At the DFT (LDA) level, Si<sub>4</sub>Ge<sub>3</sub>C (P-43m, cubic) shows an average volume per atom of 17.4 Å³/atom.